Calculated properties

Crystal	Symmetry	Method	B_0 [GPa]
Li24CrNb7O28	P1	r²SCAN	104
Sb2Si3O9	P6_3/m	r2SCAN+rVV10	51